Mn4SnAs3 (space group Pmmn, #59) was studied in r2SCAN meta-GGA, where its ΔH_f equals -0.34 eV/atom.

Zr2Br3Cl3 (space group P-62m) was studied in r²SCAN+rVV10, where its ΔH_f equals -1.84 eV/atom.